compound, space group, theory, valence-band separation Ev1 − Ev2 [eV]
K₂SrP₂O₇, P2₁/c, r2SCAN meta-GGA, 0.00
C₆H₃ONCl₄, P-1, r2SCAN+rVV10, 0.41
KCu₃Te₂, C2/m, r2SCAN meta-GGA, 0.08
Ba₃CaTiWO₉, P6₃mc, r2SCAN meta-GGA, 0.00
C₅H₁₅NO₇P₂, P-1, r2SCAN+rVV10, 0.00
Cs₂ScF₅, P4/mmm, r2SCAN meta-GGA, 0.10
Cs3PmTm2Te6, C2/m, r2SCAN+rVV10, 0.00
Na6WO6, R-3, r2SCAN meta-GGA, 0.00